First-principles data

Compound	Space group	System	Functional	Bulk modulus B0 [GPa]	experiment
rhombohedral Ti3Mo3Co7	R3m, No. 160	-	EAM (force field)	163	-
monoclinic Y4SbO4Cl	P2/m, No. 10	-	MACE-MPA-0 (machine-learned potential)	73	-
trigonal LaIn2N3	P-3m1, No. 164	-	PET-OMAD-S (machine-learned potential)	149	-
B2 ScAg	Pm-3m, No. 221	-	r2SCAN	89	-
CuAu-ordered AgInSe2	-	-	PBEsol	55	AgInSe2 (chalcopyrite, I-42d): bulk modulus 42 GPa
trigonal GaAl5P3As3	P3m1, No. 156	-	PET-OMat-S (machine-learned potential)	73	-
CsKClI	R3m	-	PET-MAD-S 1.6 (machine-learned potential)	13	-
orthorhombic GaAlP2	Pmn21, No. 31	-	PBEsol	86	-
In3Pb	Cmmm	-	r2SCAN	42	-
cubic perovskite BaZrO3	-	-	PBEsol	164	-
rhombohedral Zn2SSe	R3m, No. 160	-	Stillinger-Weber (force field)	84	-
NiCd3	Pm-3m	on the lattice of PdCd3	r2SCAN	68	-
perovskite KZnF3	-	-	PBEsol	83	bulk modulus 79.97 GPa (perovskite, 295 K, adiabatic, ultrasonic pulse)
monoclinic SnGe4Si7	Cm, No. 8	-	PET-MAD-S 1.6 (machine-learned potential)	76	-
trigonal CdZnSe2	P3m1, No. 156	-	vdW-DF-cx	57	-
monoclinic Pd4GeSi3	Pm, No. 6	-	PET-OMat-S (machine-learned potential)	137	-
orthorhombic HfZrMo2Si2	Pmc21, No. 26	-	PET-OMat-S (machine-learned potential)	177	-
rhombohedral Zr2MoRh3	R-3m, No. 166	-	PET-OMat-S (machine-learned potential)	191	-
cubic In4PN3	P-43m, No. 215	-	PBE	98	-
cubic W	Im-3m, No. 229	-	r2SCAN	320	bulk modulus 300 GPa (single crystal, from single-crystal elastic constants)
orthorhombic Al2SnO5	Cmcm, No. 63	-	rigid-ion Morse (force field)	190	-
monoclinic Cd2Hg6S7Se	Cm, No. 8	-	Stillinger-Weber (force field)	64	-
rhombohedral BiRuO3	R3m, No. 160	-	MACE-MPA-0 (machine-learned potential)	117	-
cubic Ti3InN4	Pm-3m, No. 221	-	PBE	237	-